DFT results

Within rev-vdW-DF2, PtSSe (Se-Pt-S upward) on ZrS2, AbC CaB stacked heterobilayer (stacking written from the bottom layer up, anion sites capitalized, lattice mismatch fully accommodated by strain) (remark: not checked against measurements) is found to have a potential step ΔV (upper minus lower vacuum) of -530.0 mV.

a bilayer of GaSe-type Ga2SSe (S-Ga-Ga-Se from the bottom) on SnS2 in AbC CbbC stacking (sites lettered from the bottom, anions in capitals, strained to a common lattice) was studied in HSE06-D3(BJ) on r2SCAN+rVV10 geometries (remark: not checked against measurements), where its potential step ΔV (upper minus lower vacuum) equals 225.4 mV.

Within rev-vdW-DF2, a bilayer of GaSe-type In2SSe (S-In-In-Se from the bottom) on InSe in AbbA AccA stacking (stacking written from the bottom layer up, anion sites capitalized, lattice mismatch fully accommodated by strain) (remark: not checked against measurements) is found to have a potential step ΔV (upper minus lower vacuum) of 236.0 mV.

PtSSe (S-Pt-Se upward) on PtS2, AbC AcB stacked heterobilayer (stacking written from the bottom layer up, anion sites capitalized, lattice mismatch fully accommodated by strain) was studied in rev-vdW-DF2 (remark: not checked against measurements), where its potential step ΔV (upper minus lower vacuum) equals 794.2 mV, its rigid-layer shear (C) mode frequency equals 20.2 cm⁻¹ and its rigid-layer compressional mode frequency equals 30.4 cm⁻¹.

Within rev-vdW-DF2, a bilayer of ZrSSe (S-Zr-Se from the bottom) on ZrSe2 in AbC CaB stacking (sites lettered from the bottom, anions in capitals, strained to a common lattice) (remark: not checked against measurements) is found to have a potential step ΔV (upper minus lower vacuum) of -65.6 mV.

a bilayer of SnSSe (Se-Sn-S from the bottom) on SnSe2 midway between AbC AbC and AbC BcA stacking (sites lettered from the bottom, anions in capitals, strained to a common lattice) was studied in HSE06-D3(BJ) on r2SCAN+rVV10 geometries (remark: not checked against measurements), where its potential step ΔV (upper minus lower vacuum) equals -315.3 mV.

Within HSE06-D3(BJ) on r2SCAN+rVV10 geometries, ZrSSe (S-Zr-Se upward) on SnSe2, AbC CaB stacked heterobilayer (stacking written from the bottom layer up, anion sites capitalized, lattice mismatch fully accommodated by strain) (remark: not checked against measurements) is found to have a potential step ΔV (upper minus lower vacuum) of -143.9 mV.

Within rev-vdW-DF2, ZrSSe (Se-Zr-S upward) on HfSe2, AbC BaC stacked heterobilayer (stacking written from the bottom layer up, anion sites capitalized, lattice mismatch fully accommodated by strain) (remark: not checked against measurements) is found to have a potential step ΔV (upper minus lower vacuum) of -83.1 mV, a rigid-layer shear (C) mode frequency of 13.9 cm⁻¹ and a rigid-layer compressional mode frequency of 31.5 cm⁻¹.

Within rev-vdW-DF2, an antiparallel bilayer of CdI2-type ZnI2 in AbC AcB stacking (sites lettered from the bottom, anions in capitals) (remark: not checked against measurements) is found to have a potential step ΔV (upper minus lower vacuum) of 8.8 mV, a rigid-layer shear (C) mode frequency of 12.4 cm⁻¹, a rigid-layer compressional mode frequency of 24.0 cm⁻¹ and an electrostatic potential offset Δφ of the upper layer relative to the lower (averaged over atomic positions) of 9.2 mV.

Within HSE06-D3(BJ) on r2SCAN+rVV10 geometries, the AbC AbC-stacked PtSSe/HfS2 heterobilayer with PtSSe on top, ordered S-Pt-Se from the bottom (stacking written from the bottom layer up, anion sites capitalized, lattice mismatch fully accommodated by strain) (remark: not checked against measurements) is found to have a potential step ΔV (upper minus lower vacuum) of 642.6 mV.

a bilayer of H-WSTe (S-W-Te from the bottom) on H-WSTe (Te-W-S from the bottom) in AbA BcB stacking (stacking listed bottom to top, anions in uppercase) was studied in rev-vdW-DF2 (remark: not checked against measurements), where its potential step ΔV (upper minus lower vacuum) equals -86.6 mV, its rigid-layer shear (C) mode frequency equals 15.7 cm⁻¹, its rigid-layer compressional mode frequency equals 27.2 cm⁻¹, its energy difference between the two topmost valence bands at K equals 88 meV and its electrostatic potential offset Δφ of the upper layer relative to the lower (averaged over atomic positions) equals -86.5 mV.

HfSSe (Se-Hf-S upward) on ZrS2, AbC AcB stacked heterobilayer (stacking written from the bottom layer up, anion sites capitalized, lattice mismatch fully accommodated by strain) was studied in rev-vdW-DF2 (remark: not checked against measurements), where its potential step ΔV (upper minus lower vacuum) equals 104.6 mV, its rigid-layer shear (C) mode frequency equals 15.4 cm⁻¹ and its rigid-layer compressional mode frequency equals 35.3 cm⁻¹.

a bilayer of GaSe-type GaInS2 (S-Ga-In-S from the bottom) on PtSe2 midway between AbC AbbA and AbC BccB stacking (sites lettered from the bottom, anions in capitals, strained to a common lattice) was studied in optB86b-vdW (remark: not checked against measurements), where its potential step ΔV (upper minus lower vacuum) equals -280.7 mV.

parallel bilayer GaSe with AbbA BccB stacking (under +4% biaxial strain, stacking listed bottom to top, anions in uppercase) was studied in rev-vdW-DF2 in Quantum ESPRESSO on VASP's geometries (remark: not checked against measurements), where its potential step ΔV (upper minus lower vacuum) equals -12.6 mV.

a bilayer of WSiGeN4 (N-Ge-N-W-N-Si-N from the bottom) on MoSi2N4 midway between AbBcBbA BcCaCcB and AbBcBbA CaAbAaC stacking (stacking written from the bottom layer up, anion sites capitalized, lattice mismatch fully accommodated by strain) was studied in HSE06-D3(BJ) on r2SCAN+rVV10 geometries (remark: not checked against measurements), where its potential step ΔV (upper minus lower vacuum) equals 576.0 mV.